Simulation summary

formula, symmetry, case, method, remark, ΔE_sub [eV]
FePt2Ni, P4/mmm, "In substituting for Fe, 1 in 8", MACE-MPA-0 (machine-learned potential), -, -0.2
Ga4As3Bi, "C2, No. 5", "point defect Ge_As (site 1 of 2), 1 in every 18 substituted", r²SCAN, doubtful, 0.9
MoAl5, C2/c, "Sn substituting for Mo, 1 in 6", PBEsol, -, 3.7
Cu3Au-type InPt3, -, "point defect Ir_Pt, 1 in every 24 substituted", HSE06, -, 0.9
MgY4Zn2Al, R-3m, "La substituting for Y (14-fold site), 1 in 16", r2SCAN-L, doubtful: it includes the strain energy of another functional's geometry, 0.2
CuAgSb, "P4/nmm, No. 129", "point defect Pb_Sb, 1 in every 8 substituted", LDA, doubtful: it includes the strain energy of another functional's geometry, 0.3
SiBi4Te7, P-3m1, "Sn substituting for Bi (site 1 of 2), 1 in 16", LDA, -, 0.0
W3Mo3Al2, Pmm2, "Si substituting for Al (site 1 of 2), 1 in 8", r2SCAN+SOC, -, -0.1
double perovskite Sr2AlTaO6, Fm-3m, "Cd substituting for Ta, 1 in 4", AM05, doubtful: it includes the strain energy of another functional's geometry, 12.9
pyrite-type platinum dinitride, -, "point defect Ir_Pt, 1 in every 8 substituted", LDA, doubtful: it includes the strain energy of another functional's geometry, 0.4
Mo4Nb, "I4/m, No. 87", "point defect Zr_Nb, 1 in every 5 substituted", HSE06, doubtful: it includes the strain energy of another functional's geometry, 0.5
Ga2Ca2O5, "Ima2, No. 46", "point defect P_Ga (6-fold site), 1 in every 8 substituted", LDA, doubtful: it includes the strain energy of another functional's geometry, 2.8